With SCAN, we obtain for SnGeSi2O8 in P-1 (remark: doubtful: it includes the strain energy of another functional's geometry) an energy of mixing ΔE_mix (reference states: GeSiO4 and SnSiO4, both in space group P21/c) of 19.22 meV per atom.